{"compound": "rock-salt InN", "space_group": "Fm-3m", "system": "(001) surface, 4.7 Å film", "method": "LDA", "remark": "doubtful: it includes the strain energy of another functional's geometry", "surface formation energy [J m-2]": 1.09}
{"compound": "rhombohedral Y4AgHg2In (11-20) surface", "space_group": "No. 166", "system": "10.3 Å thin film", "method": "GGA-PBEsol", "surface formation energy [J m-2]": 1.04}
{"compound": "trigonal ordered Cd0.5Mg0.5Te (11-20) surface", "space_group": "No. 156", "system": "6.9 Å thin film", "method": "PET-MAD-S 1.6 (machine-learned potential)", "surface formation energy [J m-2]": 0.33}
{"compound": "beta-HgS", "space_group": "F-43m", "system": "(110) surface, 12.5 Å film", "method": "vdW-DF-cx", "remark": "doubtful: it includes the strain energy of another functional's geometry", "surface formation energy [J m-2]": 0.32}
{"compound": "Al2O3", "space_group": "R3m", "system": "(11-20) surface, 6.0 Å film", "expt.": "Al2O3 (phase not stated): mean surface energy = 0.905 J/m² (polycrystal)", "method": "LDA", "remark": "doubtful: it includes the strain energy of another functional's geometry", "surface formation energy [J m-2]": 1.50}
{"compound": "tetragonal RuCoAl2 (110) surface", "space_group": "No. 123", "system": "8.2 Å thin film", "method": "SevenNet-l3i5 (machine-learned potential)", "surface formation energy [J m-2]": 2.04}
{"compound": "monoclinic CaLaCu4Ge4 (010) surface", "space_group": "No. 12", "system": "8.4 Å thin film", "method": "optB88-vdW", "remark": "doubtful: it includes the strain energy of another functional's geometry", "surface formation energy [J m-2]": 1.25}
{"compound": "cubic LaB6 (110) surface", "space_group": "No. 221", "system": "5.9 Å thin film", "method": "GGA-PBE", "surface formation energy [J m-2]": 2.81}